First-principles data

rhombohedral ordered CdSe0.2S0.8 [R3m, no. 160], fluorine on the selenium site (F_Se); DD-RSH-CAM (remark: further charges may be stable); (+1/−1) charge transition level above the VBM 2.17 eV; (+1/−1) charge transition level below the CBM 0.05 eV
tetragonal silicon diselenide (SiSe2) [I-42d, no. 122], boron on the silicon site (B_Si); r2SCAN+rVV10 with HSE06 band edges (remark: further charges may be stable); acceptor ionization energy (0/−1) 0.86 eV; (0/−1) charge transition level below the CBM 2.42 eV
rhombohedral germanium telluride, interstitial manganese atom (Mn_i); r2SCAN+rVV10 with HSE06 band edges (remark: further charges may be stable); (+2/+1) charge transition level above the VBM 0.32 eV; (+2/+1) charge transition level below the CBM 0.40 eV
cubic ordered Mg0.75Hg0.25Te [P-43m, no. 215], lithium on the magnesium site (Li_Mg); HSE06 hybrid DFT (remark: further charges may be stable); (+1/−1) charge transition level above the VBM 0.47 eV; (+1/−1) charge transition level below the CBM 1.52 eV